Simulation summary

Formula; Space group; Method; Lattice constant a [Å]; Lattice constant c [Å]; Density [g/cm³]; Mean distance to the nearest neighbour [Å]; Shortest distance from Co to its first shell of neighbours [Å]; Longest distance from Co to its first shell of neighbours [Å]
PtCoFe₆; P4/mmm; PBE; 4.111; 5.829; 9.928; 2.499; 2.477; 2.477